Relaxed structures from a DFT study of these cases:
- bulk polar (Pca21) ZrO2; stress-free
- bulk bcc Mo; stress-free
- a shorted capacitor of polar (Pca21) ZrO2 (001) between Mo(110) electrodes; 8 cation planes thick, bcc Mo strained to fit the film, abrupt single-domain model

They can include metastable forms, forms that only their symmetry keeps from distorting, and reference structures, such as a clean host or a free molecule. Many lattices were held, and may come from another functional. Learned potentials proposed many of the starting structures, and made any amorphous part.

A periodic stack of film and electrode (55 Mo, 93 O and 48 Zr atoms), relaxed in r2SCAN+rVV10 with its third lattice vector free:
196
Lattice="5.2694 0 0 0 15.1772 0 1.1877 2.8388 31.5002" pbc="T T T"
Zr 5.155 5.03 0.029
O 0.84 1.584 0.563
O 3.438 6.031 0.652
O 3.433 11.09 0.679
O 0.812 11.673 0.748
O 3.524 0.992 0.805
O 0.875 6.606 0.826
O 1.477 3.961 1.072
O 4.046 8.624 1.149
O 4.098 3.628 1.189
O 1.419 9.101 1.166
O 4.047 13.679 1.176
O 1.418 14.166 1.18
Zr 0.182 2.546 2.405
Zr 2.775 5.006 2.438
Zr 2.806 10.074 2.446
Zr 0.177 7.699 2.485
Zr 0.183 12.729 2.466
Zr 2.83 15.061 2.494
O 4.593 0.92 3.242
O 1.951 1.593 3.163
O 4.548 6.007 3.183
O 4.577 11.057 3.222
O 1.947 11.728 3.245
O 1.924 6.658 3.266
O 1.185 3.957 3.649
O 3.823 3.636 3.697
O 3.85 8.696 3.726
O 1.227 9.053 3.737
O 1.24 14.095 3.75
O 3.879 13.719 3.753
Zr 2.495 2.61 4.972
Zr 5.121 4.981 4.967
Zr 2.49 7.688 5.022
Zr 5.123 10.049 5.019
Zr 2.49 12.736 5.039
Zr 5.129 15.087 5.037
O 3.348 0.913 5.728
O 0.722 1.616 5.71
O 3.369 5.995 5.731
O 0.72 6.675 5.745
O 3.367 11.053 5.778
O 0.731 11.727 5.78
O 4.075 3.612 6.239
O 1.442 3.991 6.217
O 4.074 8.681 6.289
O 1.438 9.054 6.295
O 4.067 13.721 6.305
O 1.433 14.102 6.307
Zr 5.442 2.611 7.517
Zr 2.806 4.981 7.517
Zr 5.45 7.678 7.552
Zr 2.813 10.044 7.574
Zr 5.45 12.739 7.585
Zr 2.82 15.097 7.568
O 4.599 0.9 8.246
O 1.959 1.633 8.221
O 4.576 5.986 8.255
O 1.945 6.677 8.286
O 4.576 11.051 8.329
O 1.939 11.722 8.337
O 3.861 3.61 8.78
O 1.228 3.991 8.763
O 3.868 8.678 8.844
O 1.232 9.045 8.848
O 3.873 13.719 8.85
O 1.24 14.103 8.86
Zr 5.128 4.978 10.046
Zr 2.481 2.603 10.051
Zr 2.487 7.687 10.102
Zr 5.136 10.043 10.121
Zr 2.493 12.753 10.136
Zr 5.105 15.092 10.116
O 0.669 1.658 10.703
O 3.304 16.051 10.744
O 3.359 5.984 10.772
O 0.718 6.674 10.839
O 3.382 11.06 10.894
O 0.749 11.715 10.907
O 4.056 3.615 11.309
O 1.413 3.994 11.292
O 4.085 8.68 11.398
O 1.45 9.053 11.408
O 4.055 13.707 11.405
O 1.423 14.109 11.416
Zr 2.785 4.971 12.546
Zr 5.429 2.596 12.572
Zr 5.475 7.68 12.656
Zr 2.837 10.055 12.671
Zr 5.469 12.76 12.682
Zr 2.829 15.123 12.669
O 1.995 1.724 13.126
O 4.661 15.994 13.161
O 1.983 6.694 13.331
O 4.525 6.011 13.359
O 4.593 11.065 13.504
O 1.959 11.726 13.495
O 3.827 3.613 13.831
O 1.213 4.035 13.82
O 3.926 8.671 13.95
O 1.302 9.066 13.974
O 3.928 13.689 13.958
O 1.268 14.125 13.982
Zr 2.375 2.635 15.095
Zr 5.058 4.921 15.084
Zr 2.465 7.633 15.195
Zr 5.13 9.984 15.222
Zr 2.496 12.858 15.249
Zr 5.045 15.152 15.197
O 3.132 15.981 15.438
O 5.784 1.799 15.476
O 0.778 6.593 15.717
O 1.199 11.415 16.175
O 3.827 11.356 16.25
O 3.886 3.614 16.338
O 3.591 6.19 16.274
O 1.256 4.104 16.372
O 3.867 8.8 16.447
O 1.257 8.836 16.542
O 3.891 13.845 16.527
O 1.229 14.06 16.523
Zr 5.125 7.457 17.492
Zr 2.518 10.186 17.526
Zr 5.242 12.563 17.526
Zr 5.347 2.697 17.57
Zr 2.695 15.297 17.6
O 2.049 2.064 17.742
Zr 2.755 4.778 17.698
O 4.623 16.002 17.801
O 1.717 6.505 18.53
Mo 1.862 2.326 19.917
Mo 5.695 10.585 19.928
Mo 4.174 3.771 20.041
Mo 1.137 5.069 20.027
Mo 3.574 6.647 19.967
Mo 0.943 7.871 20.034
Mo 2.722 12.014 19.957
Mo 4.671 16.064 19.968
Mo 3.396 9.298 20.062
Mo 5.076 13.334 20.172
Mo 2.258 14.672 20.192
Mo 5.623 3.002 22.135
Mo 2.706 4.426 22.136
Mo 3.228 16.843 22.127
Mo 5.119 5.82 22.154
Mo 2.245 7.188 22.171
Mo 4.646 8.566 22.174
Mo 1.779 9.948 22.171
Mo 4.186 11.296 22.222
Mo 1.297 12.618 22.202
Mo 3.698 14.052 22.213
Mo 6.084 15.47 22.18
Mo 1.772 2.362 24.309
Mo 4.153 3.723 24.324
Mo 1.282 5.09 24.32
Mo 3.691 6.471 24.342
Mo 6.104 7.866 24.349
Mo 2.256 14.749 24.339
Mo 4.639 16.15 24.319
Mo 3.206 9.231 24.368
Mo 5.603 10.601 24.372
Mo 2.747 11.982 24.36
Mo 5.148 13.37 24.368
Mo 5.585 3.043 26.508
Mo 2.727 4.417 26.528
Mo 5.12 5.745 26.543
Mo 2.227 7.122 26.5
Mo 4.625 8.512 26.546
Mo 3.667 14.056 26.501
Mo 6.11 15.455 26.488
Mo 3.218 16.815 26.481
Mo 1.787 9.967 26.582
Mo 4.164 11.314 26.564
Mo 1.271 12.679 26.579
Mo 4.621 16.047 28.512
Mo 1.864 17.555 28.523
Mo 6.134 7.845 28.607
Mo 3.317 9.173 28.566
Mo 5.091 13.468 28.617
Mo 3.637 6.34 28.701
Mo 2.732 12.169 28.741
Mo 2.166 14.741 28.736
Mo 4.199 3.623 28.756
Mo 1.131 4.945 28.767
Mo 5.594 10.493 28.797
O 2.551 7.794 29.954
O 5.348 6.525 30.091
O 4.584 12.038 30.099
O 1.922 16.321 30.235
O 1.834 11.187 30.325
O 4.5 17.213 30.27
Zr 3.657 10.53 31.427
Zr 6.297 12.893 31.441
Zr 3.64 15.605 31.43
Zr 6.282 17.897 31.379
Zr 3.807 5.38 31.473

A periodic stack of film and electrode (55 Mo, 93 O and 48 Zr atoms), relaxed in r2SCAN+rVV10 with its third lattice vector free:
196
Lattice="5.2694 0 0 0 15.1772 0 0.8881 5.4555 31.577" pbc="T T T"
Zr 2.462 7.606 0.011
O 0.725 6.663 0.595
O 3.384 0.996 0.691
O 3.4 11.119 0.705
O 0.792 11.761 0.723
O 0.764 1.59 0.788
O 3.432 6.034 0.793
O 4.007 8.677 1.056
O 1.376 9.095 1.058
O 1.389 14.182 1.084
O 3.996 3.571 1.218
O 1.359 4.076 1.211
O 4.037 13.733 1.172
Zr 0.089 7.661 2.406
Zr 2.733 10.071 2.434
Zr 2.753 15.156 2.449
Zr 0.134 2.642 2.516
Zr 2.773 4.983 2.519
Zr 0.12 12.761 2.478
O 1.876 6.699 3.145
O 4.519 0.953 3.218
O 4.535 6.012 3.241
O 4.512 11.073 3.18
O 1.888 11.742 3.205
O 1.901 1.638 3.252
O 3.785 8.695 3.657
O 1.141 9.05 3.654
O 3.797 13.768 3.72
O 1.172 14.133 3.696
O 3.831 3.628 3.773
O 1.193 4.013 3.772
Zr 2.428 7.691 4.974
Zr 5.068 10.059 4.979
Zr 2.438 12.759 5.007
Zr 5.07 15.122 5.016
Zr 2.439 2.643 5.059
Zr 5.07 4.999 5.055
O 3.281 5.99 5.714
O 0.668 6.708 5.71
O 3.3 11.054 5.699
O 0.657 11.763 5.701
O 0.669 1.638 5.762
O 3.312 16.122 5.758
O 4.011 8.679 6.23
O 1.379 9.075 6.228
O 4.007 3.627 6.312
O 1.372 4.012 6.315
O 4.014 13.747 6.273
O 1.38 14.132 6.262
Zr 5.393 7.702 7.536
Zr 2.758 10.054 7.526
Zr 5.395 12.75 7.545
Zr 5.396 2.643 7.588
Zr 2.762 5.006 7.58
Zr 2.756 15.115 7.561
O 4.551 5.979 8.231
O 1.905 6.722 8.231
O 4.537 11.042 8.221
O 1.91 11.772 8.225
O 1.892 1.631 8.311
O 4.523 16.12 8.294
O 3.823 3.624 8.847
O 3.819 8.68 8.79
O 1.185 9.083 8.788
O 3.819 13.746 8.821
O 1.184 14.129 8.813
O 1.191 4.011 8.853
Zr 2.44 2.654 10.13
Zr 5.061 5.007 10.114
Zr 2.422 7.705 10.082
Zr 5.057 10.056 10.072
Zr 2.428 12.751 10.085
Zr 5.079 15.116 10.095
O 3.257 5.963 10.738
O 0.627 6.744 10.73
O 3.27 11.033 10.738
O 0.626 11.797 10.733
O 3.332 16.134 10.861
O 0.679 16.802 10.868
O 3.985 8.678 11.336
O 1.348 9.096 11.335
O 4.008 3.619 11.389
O 1.368 4.019 11.392
O 4.014 13.758 11.365
O 1.379 14.139 11.366
Zr 2.774 5.033 12.648
Zr 5.395 7.713 12.616
Zr 2.759 10.046 12.612
Zr 5.398 12.74 12.618
Zr 2.767 15.107 12.633
Zr 5.419 2.656 12.666
O 4.605 5.926 13.199
O 1.946 6.791 13.189
O 4.557 11.009 13.218
O 1.936 11.822 13.212
O 1.919 16.82 13.372
O 4.478 16.18 13.555
O 3.883 3.62 13.927
O 1.244 4.012 13.935
O 3.83 8.657 13.881
O 1.196 9.118 13.884
O 3.836 13.743 13.908
O 1.206 14.156 13.924
Zr 2.364 7.752 15.148
Zr 5.004 10.061 15.149
Zr 2.378 12.683 15.146
Zr 2.512 2.66 15.173
Zr 5.037 5.049 15.157
Zr 5.068 15.02 15.197
O 3.163 5.922 15.565
O 0.56 6.807 15.592
O 3.163 10.94 15.657
O 0.538 11.834 15.679
O 1.012 16.59 15.905
O 1.312 3.899 16.409
O 3.868 13.751 16.428
O 3.781 16.373 16.425
O 3.944 3.705 16.523
O 3.88 8.633 16.451
O 1.191 9.158 16.463
O 1.307 14.043 16.551
Zr 5.345 17.655 17.462
Zr 2.653 5.137 17.58
Zr 5.336 7.729 17.657
Zr 2.731 9.895 17.722
Zr 5.284 12.787 17.729
Zr 2.704 15.034 17.726
O 4.583 5.868 17.904
O 2.001 7.016 17.898
O 4.117 11.235 18.121
O 1.451 11.418 18.487
O 1.721 16.684 18.495
O 0.997 4.188 18.908
Mo 4.814 5.707 19.98
Mo 2.116 7.343 20.024
Mo 0.704 15.425 20.11
Mo 4.373 8.581 20.232
Mo 1.457 9.984 20.206
Mo 4.04 11.358 20.219
Mo 1.34 12.755 20.195
Mo 3.706 14.091 20.205
Mo 3.05 16.904 20.218
Mo 2.514 4.459 20.344
Mo 5.331 18.172 20.387
Mo 3.527 6.505 22.307
Mo 0.659 7.839 22.284
Mo 3.029 9.268 22.318
Mo 5.458 10.664 22.322
Mo 2.597 12.043 22.334
Mo 5.016 13.414 22.339
Mo 2.119 14.808 22.345
Mo 1.126 5.152 22.354
Mo 4.522 16.12 22.369
Mo 1.644 17.51 22.381
Mo 4.028 18.92 22.391
Mo 2.558 4.42 24.546
Mo 4.961 5.809 24.53
Mo 2.113 7.189 24.475
Mo 4.507 8.574 24.471
Mo 1.625 9.951 24.475
Mo 4.02 11.339 24.506
Mo 1.149 12.715 24.508
Mo 3.553 14.094 24.536
Mo 5.947 15.46 24.542
Mo 3.064 16.846 24.568
Mo 5.45 18.223 24.552
Mo 5.956 7.878 26.648
Mo 3.077 9.243 26.643
Mo 1.132 5.107 26.722
Mo 3.511 6.465 26.671
Mo 5.459 10.651 26.68
Mo 2.6 12.041 26.677
Mo 4.999 13.378 26.711
Mo 2.122 14.74 26.704
Mo 4.505 16.156 26.735
Mo 4.023 18.897 26.744
Mo 1.625 17.534 26.764
Mo 4.45 8.487 28.687
Mo 1.711 10.034 28.673
Mo 4.948 5.894 28.77
Mo 5.912 15.454 28.809
Mo 3.033 16.759 28.836
Mo 1.986 7.214 28.862
Mo 4.078 11.295 28.867
Mo 1.148 12.65 28.889
Mo 3.519 14.011 28.855
Mo 2.573 19.613 28.906
Mo 5.432 18.216 28.955
O 4.371 19.672 30.237
O 1.609 8.811 30.351
O 4.212 9.705 30.381
Zr 5.929 10.396 31.517
Zr 3.362 18.215 31.536
Zr 5.968 5.451 31.561
Zr 3.304 8.128 31.554
Zr 5.974 15.624 31.561
